Si dangling bond (O_3≡Si•) near the nitrided SiO₂/Si(110) interface, 6.1 Å into the amorphous SiO2 from interface 1, total charge 0, reaction: Si• + H2 → Si-H + H by r2SCAN+rVV10 (remark: one path at one site in one model; the same calculation in HSE06 missed its lab check) => forward reaction barrier 0.46 eV, E_a,rev 0.07 eV, reaction energy (negative = exothermic) 0.39 eV
clean Si(001)-(2×1) surface with one C substituted just below the reaction site, reaction PH3(g) → PH2* + H* (dissociative adsorption) at the two atoms of one dimer (bare Si and bare Si), surface cell area 2.36 nm² by r2SCAN+rVV10 => P-Si bond length of the newly formed bond in the product 2.27 Å, H-Si bond length of the newly formed bond in the product 1.49 Å
clean W(110), reaction [C2H5O]* + HfCp2Me2 → Me* + [C2H5O]Hf(C5H5)2Me (HfCp2Me2 = bis(cyclopentadienyl)dimethylhafnium) at a full inhibitor layer of ethanol (bound by EtOH → C2H5O* + ½ H2; 6.7 per nm²), 1.48 nm² surface unit cell by optB88-vdW//r2SCAN+rVV10 (remark: not checked against measurements; a higher saddle may lie on the way; an inhibitor lifts off the surface, over an unknown barrier; includes a rearrangement of the surface; the top may be a constrained point on the way into the layer) => ΔE_TS (vs. separated reactants) 1.71 eV
Σ13 (510)[001] symmetric tilt grain boundary in CsCl-type RuAl by r2SCAN + Landauer transport (remark: this method missed its lab check on pure metals' clean boundaries) => AR_↑ 1.27 fΩ m², spin-down resistance-area product 1.30 fΩ m²
transition state for diffusion of Cl into the Si-terminated tetragonal MoSi2(112) surface, 1.2 × 10¹⁴ Cl atoms/cm², between the preferred subsurface site in the top 2.15 Å and the preferred site 2.15–4.3 Å deep by rev-vdW-DF2 (remark: the saddle leads to a state with a displaced host atom) => distance between Cl and the closest Mo atom 2.27 Å
the reaction CHF2* → CF2* + H* on Rh(111) by harmonic transition-state theory on rev-vdW-DF2 (remark: this method missed its lab check on barriers) => log10 k_f(200 °C) in s⁻¹ 9.4, log10 k_f(300 °C) in s⁻¹ 9.8, log10 k_f(400 °C) in s⁻¹ 10.2, lg(k_rev/s⁻¹) at 300 °C, site-normalised, unit coverages 6.0
5-layer stack of BN in Ab Bc Ab Bc Ab stacking, bottom-up stacking notation, uppercase anions by rev-vdW-DF2 (remark: not checked against measurements) => Δz between the facing atomic planes of layers 1 and 2 (bottom layer = 1) 3.272 Å, Δz between the facing atomic planes of layers 2 and 3 (bottom layer = 1) 3.259 Å, Δz between the facing atomic planes of layers 3 and 4 (bottom layer = 1) 3.259 Å, Δz between the facing atomic planes of layers 4 and 5 (bottom layer = 1) 3.272 Å
alpha-quartz silica, chromium replacing silicon (CrSi), lowest-energy configuration for each charge state by DD-r2SCAN (remark: the supercell may bias an open shell's anisotropy; not checked against measurements) => ∂E^f/∂ε_biax, (001) plane, tensile ε > 0, q = +1, E_F = VBM 8 meV/%, dE_f/dε for uniaxial stress ∥ [100] (ε > 0 in tension, q = +1, E_F = E_VBM, min. over orientations) 1 meV/%, formation energy change per unit tensile strain under [100] uniaxial stress, highest value over orientations, q = +1, E_F at the valence band maximum 7 meV/%
a-HfO₂ with an OH site density of 6.7 sites/nm², reaction O-H* + HfCp2Cl2 → O-Hf(C5H5)2Cl* + HCl (HfCp2Cl2 = dichlorobis(cyclopentadienyl)hafnium) at a full inhibitor layer of bis(dimethylamino)dimethylsilane (bound by SiMe2(NMe2)2 + H* → SiC4H12N* + C2H7N; 1.7 per nm²), less one molecule per cell,, 1.19 nm² surface unit cell by HSE06-D3(BJ)//r2SCAN+rVV10 (remark: not checked against measurements; from a constrained structure, not a true saddle; one patch of a glass that a learned potential made) => ΔE_TS (vs. separated reactants) -0.06 eV, transition-state energy relative to the adsorbed state 1.55 eV, change in transition-state energy on inhibition, inhibited minus uninhibited, most favourable site on each surface 0.74 eV
amorphous In-Ga-Zn oxide (In:Ga:Zn = 3:1:2), O atom (bonded to 2 In and 1 Zn; 3.01 Å from the defect) at an O vacancy holding two H (charge +2; as one H on metal and a hydroxyl; the missing O was bonded to 2 In, 1 Ga and 1 Zn; nearest metals In at 2.0 Å, In at 2.2 Å, Ga at 2.2 Å, Zn at 2.9 Å and Ga at 3.4 Å) by HSE06 on r2SCAN geometries (remark: such values missed their lab check; a learned potential made the glass) => electric quadrupole coupling constant C_Q of the O-17 nucleus 5.07 MHz
(001)-oriented ferroelectric BaTiO₃ film (P4mm) sandwiched between short-circuited VN(001) electrodes, 17 cation planes thick, ending in TiO2, rock-salt VN strained to fit the film, abrupt single-domain model by r2SCAN+rVV10 (remark: not checked against measurements; carriers spilled into the film in r2SCAN+rVV10, so barriers and fields reflect a pinned band edge, not the interface) => out-of-plane internal field E_int in the film (positive if parallel to the polarization) -0.3 MV/cm
zinc blende gallium arsenide, interstitial nitrogen (Nᵢ), q = -1, n_def = 1 × 10²⁰ cm⁻³, no scattering by free carriers by HSE06 (partly with r2SCAN force constants) + T-matrix and Boltzmann transport (remark: the same calculation in r2SCAN missed its lab check on dopants that give free carriers; the defect's scattering is probably a little low; from a small supercell, whose images affect the defect strongly; rough, as an atom is too loosely held to be harmonic) => κ_ph at room temperature for a 20 nm phonon-boundary scattering length 5.42 W/m·K, κ_ph at room temperature for a 100 nm phonon-boundary scattering length 9.77 W/m·K, κ_ph at room temperature for a 1000 nm phonon-boundary scattering length 14.5 W/m·K
α-Al2O3 in R-3c, interstitial Ru, net spin 2 μB at charge +4 and 1 μB at charge +3 by r²SCAN (remark: the same atoms are lower as another defect; it has rearranged away from the named sites; an unsure charge correction) => mass-weighted atomic displacement between the relaxed +4 and +3 charge states 1.05 amu^½ Å, largest atom displacement on changing charge state, +4/+3 0.08 Å
β-Si₃N₄(0001) (6.0 NH₂/nm², 6.0 NH/nm²), surface N atom (bonded to 2 H and Si, and to Hf of the adsorbate; donating an H bond to N; level with the adsorbate-free surface's top heavy atom; one of 3 alike) beside the adsorbed product of the step N-H* + HfBr4 → N-HfBr3* + HBr, at a coverage of 0.67/nm² by PBEsol ΔSCF on r2SCAN+rVV10 geometries (remark: its lab check passed, but had no case like this; the product may have lower forms) => E_B(N 1s) (adsorbate-free surface E_vac = 0, calibrated to one experimental line) 402.19 eV, ΔE_B(N 1s) relative to the substrate line 1.64 eV
aqueous-phase Si-H cleavage reaction between NH₃ and the Si(SiH₃)₃-H cluster representing silicon, direct reaction in 1 M etchant without forming an adduct, 3 extra explicit solvent waters by DLPNO-CCSD(T)/CBS//B3LYP-D4 plus ωB97M-V/SMD solvation (remark: this method missed its lab check) => ΔG_RC relative to isolated reactants (T = 25 °C) 34.8 kJ mol⁻¹, relative Gibbs free energy of TS1 (Si-N bond making, Si-H bond breaking, 25 °C, separated reactants = 0) 175.5 kJ mol⁻¹, Gibbs free energy change from the separated reactants to the bond-cleaved intermediate bearing a new group on the central atom at 25 °C 169.7 kJ mol⁻¹, Gibbs free energy change from the separated reactants to the product complex at 25 °C 28.2 kJ mol⁻¹
Ga-substituted 4H-SiC (P63mc, dopant concentration 7.6×10²⁰ cm⁻³, 1.56% of Si positions), ordered neutral h-site dopants, 4 C neighbors, undoped-host lattice (r2SCAN), site sym. 3m, w/o SOC by r²SCAN (remark: not checked against measurements; another form is close in energy, and other methods may prefer it) => VBM energy of the doped crystal relative to the pristine VBM, after alignment at the host cores 0.097 eV, spectral weight retained by the valence band edge 85 %, percentage contribution of gallium to the valence band maximum (VBM) 3.6 %, CBM shift upon doping, with host-core alignment 0.056 eV, spectral weight retained by the conduction band edge 99 %, Ga contribution to the conduction band minimum 0.5 %